Formula; Case; Theory; Remark; Result
bilayer of boron phosphide on MoSSe (S-Mo-Se from the bottom) with its upper layer shifted 1/6 of the cell's long diagonal from AbA Ab stacking; sites lettered from the bottom, anions in capitals, strained to a common lattice, AbA Bc is at 1/3; r2SCAN+rVV10; not checked against measurements; "energy vs. the AbA Bc stacking 28.85 meV per unit cell; interlayer distance between facing atomic planes 3.658 Å; potential step ΔV (upper minus lower vacuum) 849.3 mV"
bilayer of boron phosphide on WSSe (S-W-Se from the bottom) midway between AbA Bc and AbA Ca stacking; sites lettered from the bottom, anions in capitals, strained to a common lattice; HSE06-D3(BJ) on r2SCAN+rVV10 geometries; "not checked against measurements; sensitive to the layer spacing, which this method didn't relax"; energy vs. the AbA Bc stacking 41.41 meV per unit cell